First-principles data

## Si–Ge bond scission in aqueous Si(GeH3)(OH)2-GeH3, a molecular model of SiGe, by H2O with the aid of HF, 3 additional explicit water molecules, 1 M etchant, direct pathway without adduct formation
LC-ωPBE-D3(BJ)/SMD//B3LYP-D4 results
remark: this method missed its lab check; in ωB97M-V/SMD it lies below a neighboring minimum, so is no barrier from that side
Gibbs energy of the second transition state relative to the separated reactants (2 H transfers, 25 °C): 82.0 kJ/mol

## aqueous cleavage of the Si-O bond of Si(OH)3-OAl(OH)3⁻ (a cluster model of a silicate of Al) by water (helped by H3PO4), 3 additional explicit water molecules, 1 M etchant, associative mechanism
ωB97M-V/SMD//B3LYP-D4 results
remark: this method missed its lab check; in ωB97M-V/SMD it lies below a neighboring minimum, so is no barrier from that side; includes the metal's uptake of water; the metal may hold too few waters; forms with a further bridge, which can be much lower, were left out
Gibbs energy of the second transition state relative to the separated reactants (H transfer, 25 °C): 53.3 kJ/mol

## Ge(OH)3-SnH3 + H2O2 reaction in water (Ge–Sn bond oxidation, cluster model of GeSn), 3 additional explicit water molecules, 1 M etchant, stepwise oxidation
ωB97M-V/SMD//B3LYP-D4 results
remark: this method missed its lab check; probably too high, as this functional overestimates saddles with a long O-O bond
Gibbs energy of the second transition state relative to the separated reactants (Sn-O forms, Ge-Sn breaks, O-O breaks and 2 H transfers, 25 °C): 129.2 kJ/mol

## reaction in water in which HO2⁻ oxidizes the Si-H bond of SiH(GeH3)F-H (a molecular model of SiGe), 3 additional explicit water molecules, 1 M etchant, stepwise oxidation
ωB97M-V/C-PCM//B3LYP-D4 results
remark: this method missed its lab check; probably too high, as this functional overestimates saddles with a long O-O bond
Gibbs energy of the second transition state relative to the separated reactants (H-O forms, Si-H breaks, O-O breaks and H transfer, 25 °C): 31.8 kJ/mol

## the aqueous cleavage of the Ge-Si bond of Ge(OSiH3)(SiH3)2-SiH3 (a cluster model of SiGe under its native oxide) by F⁻, 3 further explicit waters, etchant at 1 mol/L, associative path
r2SCAN-D4/SMD//B3LYP-D4 results
remark: this method missed its lab check; in ωB97M-V/SMD it lies below a neighboring minimum, so is no barrier from that side
Gibbs energy of the second transition state relative to the separated reactants (Ge-O forms and Ge-Si breaks, 25 °C): 134.9 kJ/mol

## aqueous cleavage of the Si-P bond of SiH2(OH)-PH2 (a cluster model of phosphorus-doped silicon) by HF, 3 additional explicit water molecules, 1 M etchant, associative mechanism
LC-ωPBE-D3(BJ)/SMD//B3LYP-D4 results
remark: this method missed its lab check; in ωB97M-V/SMD it lies below a neighboring minimum, so is no barrier from that side
Gibbs energy of the second transition state relative to the separated reactants (Si-P breaks and H transfer, 25 °C): 49.5 kJ/mol

## splitting of Si(SiH3)(SnH3)(OH)-SiH3 (a cluster standing in for SiGeSn) at its Si-Si bond by HF in water, 3 additional explicit water molecules, 1 M etchant, associative mechanism
PBE0-D3(BJ)/SMD//B3LYP-D4 results
remark: this method missed its lab check; a structure keeps a stray imaginary mode
Gibbs energy of the second transition state relative to the separated reactants (Si-Si breaks and 2 H transfers, 25 °C): 98.2 kJ/mol

## F⁻-induced Si–N bond scission in SiF3-NHSiH3 (a cluster representing silicon nitride) in water, no further explicit waters, etchant at 1 mol/L, associative path
PBE0-D3(BJ)/SMD//B3LYP-D4 results
remark: this method missed its lab check; no saddle was found, so a constrained structure stands in for it; with so few waters the separated reactants lie too high, so the etchant seems too reactive
Gibbs energy of the second transition state relative to the separated reactants (Si-N breaks, 25 °C): 107.8 kJ/mol

## the aqueous cleavage of the Zn-O bond of Zn(OH)(H2O)2-OSn(OH)3 (a cluster model of an oxide of In, Ga, Zn or Sn, such as IGZO or ITO) by oxalic acid, 3 further explicit waters, etchant at 1 mol/L, a path on which the metal first binds the new group
ωB97M-V/SMD//B3LYP-D4 results
remark: this method missed its lab check; the vibrations don't confirm a saddle; includes the metal's uptake of water; the metal may hold too few waters; forms with a further bridge, which can be much lower, were left out
Gibbs energy of the second transition state relative to the separated reactants (Zn-O forms, 25 °C): -95.3 kJ/mol

## the aqueous cleavage of the In-O bond of In(OH)F(H2O)-OIn(OH)2(H2O) (a cluster model of In2O3) by H2O2 (keeping its O-O bond), 3 further explicit waters, etchant at 1 mol/L, a path on which the metal first binds the new group
r2SCAN-D4/SMD//B3LYP-D4 results
remark: this method missed its lab check; in ωB97M-V/SMD it lies below a neighboring minimum, so is no barrier from that side; includes the metal's uptake of water; the metal may hold too few waters; forms with a further bridge, which can be much lower, were left out
Gibbs energy of the second transition state relative to the separated reactants (H transfer, 25 °C): -57.0 kJ/mol

## borosilicate glass B-O scission by H2F3⁻ (aqueous, cluster model B(OH)2-OSi(OH)3), 3 additional explicit water molecules, 1 M etchant, associative mechanism
LC-ωPBE-D3(BJ)/SMD//B3LYP-D4 results
remark: this method missed its lab check; in ωB97M-V/SMD it lies below a neighboring minimum, so is no barrier from that side
Gibbs energy of the second transition state relative to the separated reactants (H transfer, 25 °C): 26.4 kJ/mol

## the aqueous cleavage of the Si-N bond of Si(NH2)2-NH in the ring Si(NH2)2NH(SiH2NH) (a cluster model of silicon nitride) by HF2⁻, 3 further explicit waters, etchant at 1 mol/L, associative path
ωB97M-V/C-PCM//B3LYP-D4 results
remark: this method missed its lab check; in ωB97M-V/SMD it lies below a neighboring minimum, so is no barrier from that side
Gibbs energy of the second transition state relative to the separated reactants (Si-N breaks, 25 °C): -39.0 kJ/mol